DFT results

* phosphorus occupying an indium lattice site near the interface of Al2O3 on In-terminated InP(001), 0.4 Å into the InP from interface 1, the upper cation-terminated (001) face of InP against Al2O3, site bonded to 3 O + 2 P: HSE06 (remark: one site in one model; includes a wider rearrangement of the stack; a charge may be bound only by the small cell; this method missed its lab check) +2/0 CTL relative to the InP VBM 1.15 eV, depth of the (+2/0) level below the InP conduction band minimum 0.18 eV, thermodynamic charge-state transition energy (+2/0) measured from the valence band top of amorphous Al2O3 2.86 eV, E_CBM(a-Al2O3) − ε(+2/0) 2.57 eV
* phosphorus vacancy near the interface of HfO2 with the In-terminated (001) surface of InP, 2.0 Å into the InP from interface 2, the lower cation-terminated (001) face of InP against HfO2, at a site bonded to 4 In: HSE06 (remark: one site in one model; a metastable level; this method missed its lab check) +3/+2 CTL relative to the InP VBM 0.63 eV, depth of the (+3/+2) level below the InP conduction band minimum 0.69 eV, thermodynamic charge-state transition energy (+3/+2) measured from the valence band top of amorphous HfO2 2.16 eV, E_CBM(a-HfO2) − ε(+3/+2) 3.39 eV, +2/+1 CTL relative to the InP VBM 0.26 eV, depth of the (+2/+1) level below the InP conduction band minimum 1.06 eV
* vacant In site close to the coherent, pseudomorphic In0.5Ga0.5As/InP(001) interface, In0.5Ga0.5As side of interface 1, depth 8.1 Å, 4 As first neighbours: HSE06 (remark: one site in one model; a metastable level; the defect moves or rebonds away from this site; this method missed its lab check) 0/-1 CTL relative to the InP VBM 0.75 eV, depth of the (0/-1) level below the InP conduction band minimum 0.57 eV